Computed values

[r2SCAN+rVV10] Mg-Hf co-doped wurtzite GaN with 4.17% Mg and 4.17% Hf on the cation sites, stress-free, one quasi-random Ga44Mg2Hf2N48 cell: average QTAIM atomic charge of Ga = 1.66 e, average QTAIM atomic charge of Mg = 1.70 e, average QTAIM atomic charge of Hf = 2.34 e, average QTAIM atomic charge of N = -1.69 e
[r2SCAN+rVV10] rock salt GaN, stress-free: average QTAIM atomic charge of Ga = 1.77 e, average QTAIM atomic charge of N = -1.77 e
[r2SCAN+rVV10] Ca-Zr co-doped wurtzite GaN with 16.7% Ca and 16.7% Zr on the cation sites, stress-free, one quasi-random Ga32Ca8Zr8N48 cell: average QTAIM atomic charge of Ga = 1.63 e, average QTAIM atomic charge of Ca = 1.45 e, average QTAIM atomic charge of Zr = 2.27 e, average QTAIM atomic charge of N = -1.70 e
[r2SCAN+rVV10] NaCl-type GaN with Sc substituting 37.5% of the cations, stress-free, one quasi-random Ga30Sc18N48 cell: average QTAIM atomic charge of Ga = 1.70 e, average QTAIM atomic charge of Sc = 1.92 e, average QTAIM atomic charge of N = -1.78 e
[r2SCAN+rVV10] O-substituted zinc blende Ga0.75Sc0.25N, 6.25% on anion sites, with 2.08% of cation sites vacant to compensate, stress-free, one quasi-random Ga35Sc12N45O3 cell: average QTAIM atomic charge of Ga = 1.64 e, average QTAIM atomic charge of Sc = 1.89 e, average QTAIM atomic charge of N = -1.69 e, average QTAIM atomic charge of O = -1.34 e
[r2SCAN+rVV10] Ga-doped tetragonal (P42/nmc) ZrO2 with Ga on 6.25% of cation sites and compensating vacancies on 1.56% of O sites, clamped to the polar phase's (001) plane at -1% biaxial strain, in its own lowest orientation, one quasi-random Zr30Ga2O63 cell: average QTAIM atomic charge of Ga = 1.99 e, average QTAIM atomic charge of Zr = 2.69 e, average QTAIM atomic charge of O = -1.34 e
[r2SCAN+rVV10] layered hexagonal (held flat) GaN with B on 8.33% of the cation sites, clamped to the wurtzite phase's (0001) plane at -1% biaxial strain, one quasi-random Ga44B4N48 cell: average QTAIM atomic charge of Ga = 1.69 e, average QTAIM atomic charge of B = 2.29 e, average QTAIM atomic charge of N = -1.74 e
[r2SCAN+rVV10] Mg-Zr co-doped wurtzite GaN with 8.33% Mg and 8.33% Zr on the cation sites, (0001) film at +2% biaxial strain, one quasi-random Ga40Mg4Zr4N48 cell: average QTAIM atomic charge of Ga = 1.65 e, average QTAIM atomic charge of Mg = 1.70 e, average QTAIM atomic charge of Zr = 2.31 e, average QTAIM atomic charge of N = -1.71 e
[r2SCAN+rVV10] Ca-Hf co-doped wurtzite GaN with 25% Ca and 25% Hf on the cation sites, stress-free, one quasi-random Ga24Ca12Hf12N48 cell: average QTAIM atomic charge of Ga = 1.62 e, average QTAIM atomic charge of Ca = 1.45 e, average QTAIM atomic charge of Hf = 2.29 e, average QTAIM atomic charge of N = -1.75 e
[r2SCAN+rVV10] h-BN-like GaN with 16.7% La substitution on the cation sublattice, layers constrained to be planar, stress-free, one quasi-random Ga40La8N48 cell: average QTAIM atomic charge of Ga = 1.63 e, average QTAIM atomic charge of La = 1.87 e, average QTAIM atomic charge of N = -1.67 e
[r2SCAN+rVV10] wurtzite GaN containing 41.7 at.% erbium relative to total cations, stress-free, one quasi-random Ga28Er20N48 cell: average QTAIM atomic charge of Ga = 1.61 e, average QTAIM atomic charge of Er = 1.90 e, average QTAIM atomic charge of N = -1.73 e
[r2SCAN+rVV10] wurtzite Ga0.75Sc0.25N with Y on 16.7% of the cation sites, stress-free, one quasi-random Ga28Sc12Y8N48 cell: average QTAIM atomic charge of Ga = 1.62 e, average QTAIM atomic charge of Y = 1.99 e, average QTAIM atomic charge of Sc = 1.89 e, average QTAIM atomic charge of N = -1.75 e